Calculated properties

WC gives gallium bismuth selenide (GaBiSe2) (R-3m) (remark: doubtful: it includes the strain energy of another functional's geometry) a heat of formation of -0.34 eV/atom.